First-principles data

Ga7Te10 (R32, No. 155), under biaxial strain of -2% in the (0001) plane | PBE | hole mass (harmonic mean over directions): 1.926 m_e | energy relative to the unstrained cell: 3.529 meV/atom | mean in-plane stress, positive in tension: -0.769 GPa
GeC7 (P-43m), -1% biaxial strain in the (001) plane | PBEsol | hole mass (harmonic mean over directions): 0.341 m_e | energy relative to the unstrained cell: 3.510 meV/atom | mean in-plane stress, positive in tension: -8.155 GPa
Zr3Si3N8 (R3, No. 146), under biaxial strain of -3% in the (0001) plane | PBE | hole mass (harmonic mean over directions): 1.677 m_e
NaP2BiSe6 (P21, No. 4), under biaxial strain of +0.5% in the (001) plane | revPBE+D3(BJ) | hole mass (harmonic mean over directions): 1.314 m_e
InF3 (Pm-3m, No. 221), under biaxial strain of -1.2% in the (001) plane | PBEsol (remark: doubtful) | hole mass (harmonic mean over directions): 1.359 m_e
CaZnO2 (P-4m2, No. 115) | LDA | hole mass (harmonic mean over directions): 1.882 m_e
Mg5ZnTe6 (P31m, No. 157), at the lattice parameters of ZnCd5Te6 | PBEsol | hole mass (harmonic mean over directions): 0.395 m_e
PbGeBr6 (P312, No. 149) | PBE+D3(BJ) | hole mass (harmonic mean over directions): 2.301 m_e
K2AgAlCl6 (Fm-3m, No. 225), under biaxial strain of +0.8% in the (001) plane | PBEsol (remark: doubtful) | hole mass (harmonic mean over directions): 0.976 m_e
CsRbSnBr6 (F-43m), on the lattice of CsRbSnI6 | PBE (remark: doubtful) | hole mass (harmonic mean over directions): 2.486 m_e
Ba3Si6N4O9 (P3, No. 143), under biaxial strain of -1.5% in the (0001) plane | PBEsol (remark: doubtful) | hole mass (harmonic mean over directions): 6.268 m_e
MgSnZn2O4 (P-42m, No. 111) | WC (remark: doubtful) | hole mass (harmonic mean over directions): 1.670 m_e
SrPbHf2S6 (Amm2) | PBEsol | hole mass (harmonic mean over directions): 0.407 m_e
LaLuAl2O6 (P-3m1, No. 164) | PBE (remark: doubtful) | hole mass (harmonic mean over directions): 1.910 m_e
CsTlTiF6 (P3m1, No. 156), under uniaxial strain of -3% in the [11-20] direction, other dimensions fixed | PBE (remark: doubtful) | hole mass (harmonic mean over directions): 2.658 m_e
Ta2O5 (Pmmn, No. 59), +1.5% axial strain in the [010] direction | PBEsol | hole mass (harmonic mean over directions): 2.218 m_e | energy relative to the unstrained cell: 2.380 meV/atom | uniaxial stress, positive in tension: 3.884 GPa
zinc-blende CdTe (F-43m), +2.4% uniaxial strain along [110], other dimensions held | r2SCAN | hole mass (harmonic mean over directions): 0.243 m_e | energy relative to the unstrained cell: 3.411 meV/atom | uniaxial stress, positive in tension: 1.459 GPa [expt.: unstrained CdTe (zincblende, F-43m): hole mass 0.75 m_e (300 K)]
Al4P2AsSb (Pmm2, No. 25), at 3 GPa | PBE | hole mass (harmonic mean over directions): 0.361 m_e
Y3TaO7 (C2221, No. 20), under biaxial strain of +3% in the (001) plane | PBEsol | hole mass (harmonic mean over directions): 1.820 m_e | energy relative to the unstrained cell: 16.71 meV/atom | mean in-plane stress, positive in tension: 6.938 GPa
KLaTi2O6 (P4/mmm, No. 123), under biaxial strain of +1.5% in the (100) plane | LDA (remark: doubtful) | hole mass (harmonic mean over directions): 1.148 m_e
WMo3Se5Te3 (P3m1, No. 156) | GLLB-SC | hole mass (harmonic mean over directions): 1.400 m_e
Cd2ZnS2Se (P3m1, No. 156), under biaxial strain of +2.25% in the (0001) plane | GLLB-SC | hole mass (harmonic mean over directions): 0.427 m_e
InGaSe2 (P-6m2, No. 187), +1.6% biaxial strain in (0001), no Poisson relaxation | PBE+D3(BJ) (remark: doubtful: the gap is so narrow that the bands may be inverted) | hole mass (harmonic mean over directions): 0.103 m_e
AgPS3 (C2/m, No. 12) | mBJ (remark: doubtful) | hole mass (harmonic mean over directions): 2.695 m_e
Ge3SiO8 (P2), -1% biaxial strain in the (001) plane | PBE (remark: doubtful) | hole mass (harmonic mean over directions): 0.914 m_e
ZrSn2SiO8 (P3m1), on the lattice of TiSn2SiO8 | PW91 | hole mass (harmonic mean over directions): 3.227 m_e
Pb4Sn2P2O13 (Imm2, No. 44) | PBE | hole mass (harmonic mean over directions): 0.913 m_e
cubic RbPbI3 | MS2 | hole mass (harmonic mean over directions): 0.120 m_e | shear modulus (Hill average): 7.36 GPa | Young's modulus (Hill average): 19.27 GPa | elastic constant C11: 41.58 GPa | elastic constant C12: 4.44 GPa
Cs2SnBrI5 (I4mm) | vdW-DF (remark: doubtful: the gap is so narrow that the bands may be inverted) | hole mass (harmonic mean over directions): 0.914 m_e
LiBiO3 (R-3c) | PBEsol (remark: doubtful) | hole mass (harmonic mean over directions): 2.643 m_e
GeSi6 (R3m), +2% biaxial strain in the (0001) plane | TPSS | hole mass (harmonic mean over directions): 0.222 m_e
InSc3O6 (Pm, No. 6) | r2SCAN (remark: doubtful) | hole mass (harmonic mean over directions): 1.350 m_e